Computed values

Ga3B5N4As4 (Cm), neutral Ga-on-As antisite (site 4 of 4), 32-atom cell
functional: LDA
density of states within about 0.4 eV of the Fermi level: 0.068 states/eV per atom

TaNbPd (P4/nmm), neutral antisite Nb on the Ta sublattice, 24 atoms per supercell
functional: GGA-PBEsol
density of states within about 0.4 eV of the Fermi level: 0.768 states/eV per atom

Ge₃C₄ (Cm)
functional: r²SCAN
density of states within about 0.4 eV of the Fermi level: 0.157 states/eV per atom

BaIr₂B₂ (I4/mmm), substitutional O on the B site, substituted fraction x = 1/10
functional: vdW-DF
density of states within about 0.4 eV of the Fermi level: 0.283 states/eV per atom

Zr3Pt5 (P4/mmm), Hf substituting for Zr (14-fold site), 1 in 12
functional: r²SCAN
density of states within about 0.4 eV of the Fermi level: 0.426 states/eV per atom

Hf₆NiPd₅Ga₆ (P3), pair in the far arrangement
functional: HSE
density of states within about 0.4 eV of the Fermi level: 0.267 states/eV per atom

Ge₂Si₁₃C (Cm), substitutional As on the Si site (site 13 of 13), substituted fraction x = 1/39
functional: GGA-PBEsol
density of states within about 0.4 eV of the Fermi level: 0.085 states/eV per atom

TiSn3S4Te4 (C2/m)
functional: LDA
density of states within about 0.4 eV of the Fermi level: 0.401 states/eV per atom

MgLa2Ir3Ge4 (P-4m2)
functional: AM05
density of states within about 0.4 eV of the Fermi level: 0.600 states/eV per atom

Ba₂Au₃Sn₄Ge (P-4m2), neutral vacancy on the Au sublattice (4-fold site), 30 atoms per supercell
functional: LDA
density of states within about 0.4 eV of the Fermi level: 0.422 states/eV per atom

NiCu₂Al₃ (P4/mmm)
functional: MS-B86bl
density of states within about 0.4 eV of the Fermi level: 0.229 states/eV per atom

Cr₃Au₅ (Cmmm)
functional: r2SCAN+rVV10
remark: not the ground state
density of states within about 0.4 eV of the Fermi level: 0.580 states/eV per atom
spin polarisation near the Fermi level: 44.28 %
largest spin moment on one atom: 3.974 μB

AlB2 (P-3m1)
functional: r²SCAN
density of states within about 0.4 eV of the Fermi level: 0.112 states/eV per atom

BaPd₂Bi₃ (R-3m), neutral vacancy on the Pd sublattice (next to 6 Bi), 24 atoms per supercell
functional: HSE
density of states within about 0.4 eV of the Fermi level: 0.311 states/eV per atom

LuY₂FeCo₈ (R3m)
functional: N12
density of states within about 0.4 eV of the Fermi level: 1.329 states/eV per atom
spin polarisation near the Fermi level: -53.96 %
largest spin moment on one atom: 2.405 μB

Sc₃SnO (C2/m), substitutional Bi on the Sn site, substituted fraction x = 1/6
functional: WC
density of states within about 0.4 eV of the Fermi level: 0.850 states/eV per atom

TaCoAl₅ (P4/mmm), neutral antisite Ta on the Al sublattice (12-fold site), 28 atoms per supercell
functional: HSE
density of states within about 0.4 eV of the Fermi level: 0.361 states/eV per atom

Y2GaSi2 (P4/mbm), neutral Si-on-Ga antisite, 30-atom cell
functional: r²SCAN
density of states within about 0.4 eV of the Fermi level: 0.348 states/eV per atom

Zr6NbBi (Amm2)
functional: GGA-PBEsol
density of states within about 0.4 eV of the Fermi level: 1.224 states/eV per atom
shear modulus (Hill average): 25.36 GPa
Young's modulus (Hill average): 70.38 GPa
highest zone-centre vibration of the computed cell: 199.8 cm⁻¹
Poisson's ratio (Hill average): 0.388
longitudinal speed of sound in a polycrystal: 4.125 km/s

La₃Cu₂BiO₈ (P4mm), substitutional Li on the Cu site (site 1 of 2), substituted fraction x = 1/4
functional: r²SCAN
remark: doubtful: the average over energy may be far from the value at the Fermi level itself, and can even change the other way
density of states within about 0.4 eV of the Fermi level: 0.203 states/eV per atom

Ca₄CuGa (I422), neutral vacancy on the Ga sublattice, 24 atoms per supercell
functional: AM05
density of states within about 0.4 eV of the Fermi level: 0.870 states/eV per atom

Ca₂IrCuN (P4/mmm), neutral vacancy on the Ca sublattice, 30 atoms per supercell
functional: r2SCAN+SOC
density of states within about 0.4 eV of the Fermi level: 0.372 states/eV per atom

AgCu₈In₃ (P3m1), substitutional Sn on the In site (next to 3 Ag, 12 Cu and 1 In), substituted fraction x = 1/9
functional: vdW-DF2
density of states within about 0.4 eV of the Fermi level: 0.300 states/eV per atom

PdNi₂Sn (P4/mmm), substitutional In on the Sn site, 25% In-doped
functional: LDA (VWN)
density of states within about 0.4 eV of the Fermi level: 0.954 states/eV per atom

Hg2CuTi-type Mn₂CoGe, substitutional Zn on the Co site, 25% Zn-doped
functional: TM
remark: doubtful
density of states within about 0.4 eV of the Fermi level: 0.667 states/eV per atom
spin polarisation near the Fermi level: 49.53 %
net spin moment of the cell: 11.61 μB
largest spin moment on one atom: 2.792 μB

β-niobium hemicarbide, substitutional Ag on the Nb site, substituted fraction x = 1/18
functional: GGA-PBEsol
density of states within about 0.4 eV of the Fermi level: 0.498 states/eV per atom

BaAuAl₂Ge (I4mm), neutral antisite Al on the Au sublattice, 25 atoms per supercell
functional: GGA-PBEsol
density of states within about 0.4 eV of the Fermi level: 0.312 states/eV per atom

Si₇C₃Ge₄ (Cm), neutral antisite Ge on the Si sublattice (site 3 of 7), 42 atoms per supercell
functional: r²SCAN
density of states within about 0.4 eV of the Fermi level: 0.073 states/eV per atom

Mg₂RhSn (P6₃/mmc), substitutional Ni on the Rh site, substituted fraction x = 1/8
functional: BEEF-vdW
density of states within about 0.4 eV of the Fermi level: 0.347 states/eV per atom

Hf₃Zr₅N₈ (P-1), substitutional C on the N site (site 2 of 4), substituted fraction x = 1/16
functional: N12
density of states within about 0.4 eV of the Fermi level: 0.311 states/eV per atom

Mg₂La₃Al₇ (R-3m), neutral vacancy on the La sublattice (20-fold site), 48 atoms per supercell
functional: r2SCAN+SOC
density of states within about 0.4 eV of the Fermi level: 0.377 states/eV per atom

YRu₂Zn₂C (P4/mmm), substitutional In on the Zn site, 12.5% In-doped
functional: r²SCAN
density of states within about 0.4 eV of the Fermi level: 0.405 states/eV per atom